{"compound": "pristine Ru(0001)", "system": "reaction [C6H17N2Si]* + HfI4 → I* + [C6H17N2Si]HfI3* at a full inhibitor layer of bis(dimethylamino)dimethylsilane (bound by SiMe2(NMe2)2 → SiC6H17N2* + ½ H2; 1.9 per nm²), 1.57 nm² supercell, gas pressure 10 Pa", "method": "transition-state theory on r²SCAN+rVV10", "remark": "not checked against measurements; a higher saddle may lie on the way; an unconfirmed saddle; with estimated vibrations", "log10 of the prefactor of the reaction from the adsorbed state in s⁻¹ at 250 °C": 12.4, "log10 of the forward rate constant from the adsorbed state (s⁻¹) at 250 °C": 7.5}
{"compound": "bare (100) face of TiN", "system": "reaction [C5H4N]* + RuCp2 → C5H5* + [C5H4N]Ru(C5H5)* (RuCp2 = bis(cyclopentadienyl)ruthenium) at a full inhibitor layer of pyridine (bound by pyridine → C5H4N* + ½ H2; 4.5 per nm²), 1.78 nm² supercell, gas pressure 10 Pa", "method": "transition-state theory on r²SCAN+rVV10", "remark": "not checked against measurements; from a constrained structure, not a true saddle; with estimated vibrations", "log10 of the prefactor of the reaction from the adsorbed state in s⁻¹ at 250 °C": 12.8, "log10 of the forward rate constant from the adsorbed state (s⁻¹) at 250 °C": -46.1}